First-principles data

* aqueous species Ga(C9H6NO)(H2O)4²⁺, octahedral, singlet, ligand bound by 1 phenolic O and 1 ring N; ligand, in any protonation state: 8-hydroxyquinolinate: B3LYP-D4/C-PCM with no outer waters Ga–O_phenolic distance 1.917 angstrom, Ga–N_ring bond distance 2.017 angstrom, min. Ga–water bond length 2.022 angstrom, longest Ga–water bond distance 2.065 angstrom